With HSE06, we obtain for BaSeAsPO8 (Cm) (remark: doubtful: the cell and its end members may not have kept one structure) an energy relative to the composition-weighted average of BaSeP2O8 and BaSeAs2O8 in their C2/m forms of 1.588 meV/atom.